Calculated properties

Within PBEsol, the (101) ordered Li₂S₀.₅Se₀.₅ surface (P4/mmm, tetragonal) (d_slab = 13.4 Å) is found to have an ionization energy of 4.53 eV.
The point defect V_Ge⁰ in LaGeI (P3̄m1, trigonal) (calculated in a cell of 24 atoms) was studied in r2SCAN+D3(BJ) (remark: doubtful), where its density of states within about 0.4 eV of the Fermi level equals 0.309 states/eV per atom.